First-principles data

LaSc2Ag2 (space group P4/mbm, tetragonal); r²SCAN; minimum Sc–Ag interatomic distance: 2.94 Å; shortest La–La distance: 3.22 Å
W2B3 (space group Imm2, orthorhombic); r²SCAN; ρλ product along the least favorable axis: 12.1 ×10⁻¹⁶ Ω m²
Rb2MgHg2Se4 (space group C2/m, monoclinic); r2SCAN+rVV10; electric field gradient (EFG) V_zz at rubidium nuclei: 1.80 ×10²¹ V/m²; quadrupole asymmetry parameter for rubidium: 0.68; absolute value of the nuclear quadrupole coupling constant of rubidium: 5.81 MHz; highest pure quadrupole resonance frequency of rubidium: 3.12 MHz; electric field gradient (EFG) V_zz at magnesium nuclei: 3.02 ×10²¹ V/m²; quadrupole asymmetry parameter for magnesium: 0.15
Ti4Pt5Zn (space group P4/mmm, tetragonal); r²SCAN; largest spin magnetic moment in an atom-centered sphere: 0.62 μB
SrLa3 (space group P4/mmm, tetragonal); r²SCAN; magnetization M: 0.00 μB per atom
ScNi15Zn4 (space group P4/mmm); r²SCAN; ρλ product along the least favorable axis: 26.1 ×10⁻¹⁶ Ω m²; current spin polarisation P: 24 %
V4O9 (space group C2/m, monoclinic); r2SCAN+U; electron m* (∥ a): 3.8 m₀; m_e* along b: 4.5 m₀; electron m* (∥ c): 31 m₀
CrAl (space group Fd-3m); HSE06 (remark: HSE06's gap comes out well under the semilocal one, so its electrons may have settled in another state); calculated lowest direct bandgap: 1.60 eV
CsPaN2 (space group R-3m, rhombohedral); r²SCAN; hole effective mass m_h* in the (001) plane: 0.69 m₀; hole eff. mass (c direction): 1.6 m₀
AuRuTe4 (space group P2/m, monoclinic); r2SCAN+rVV10; unscreened Drude plasma energy: 2.19 eV; smallest principal value of unscreened ħω_p: 1.15 eV; lowest-energy plasmon: 18.09 eV; solar absorptance α_s (opaque): 49 %; visible transmittance T_vis at a film thickness of 10 nm: 27 %; width of the energy range where the principal components of Re ε differ in sign: 0.00 eV
Ta2NbRu3 (space group P4/mmm, tetragonal); r²SCAN; electronic DOS at the Fermi energy: 0.57 per eV per atom
CsInP2Se7 (space group C2, monoclinic); r2SCAN+rVV10; electric field gradient (EFG) V_zz at cesium nuclei: 5.86 ×10²¹ V/m²; quadrupole asymmetry parameter for cesium: 0.64; absolute value of the nuclear quadrupole coupling constant of cesium: 0.486 MHz; highest pure quadrupole resonance frequency of cesium: 0.100 MHz; electric field gradient (EFG) V_zz at indium nuclei: -2.30 ×10²¹ V/m²; quadrupole asymmetry parameter for indium: 0.95
Mg3Al2Si3O12 (space group Ia-3d); r²SCAN; absolute value of the nuclear quadrupole coupling constant of aluminum: 0.988 MHz; highest pure quadrupole resonance frequency of aluminum: 0.296 MHz; electric field gradient (EFG) V_zz at silicon nuclei: -1.96 ×10²¹ V/m²; quadrupole asymmetry parameter for silicon: 0.00; electric field gradient (EFG) V_zz at oxygen nuclei: 5.63 ×10²¹ V/m²; quadrupole asymmetry parameter for oxygen: 0.35
TlFePuO6 (space group C2/c); r2SCAN+U; electric field gradient (EFG) V_zz at thallium nuclei: -44.6 ×10²¹ V/m²; quadrupole asymmetry parameter for thallium: 0.11; electric field gradient (EFG) V_zz at iron nuclei: 2.61 ×10²¹ V/m²; quadrupole asymmetry parameter for iron: 0.03
Fr2ScF5 (space group P4/mmm, tetragonal); r2SCAN shifted to the HSE06 gap with spin–orbit coupling; RI at 589 nm (polarization ⊥ c): 1.51; refractive index at 589 nm for light polarized along c: 1.50
TaCoRuIr (space group Pmmm, orthorhombic), 99Ru Mössbauer spectrum; r²SCAN; isomeric shift of ruthenium referred to Ru metal: -0.04 mm/s; electric quadrupole interaction parameter eQV_zz for ruthenium: 0.28 mm/s; electric field gradient (EFG) V_zz at ruthenium nuclei: 3.56 ×10²¹ V/m²; quadrupole asymmetry parameter for ruthenium: 0.24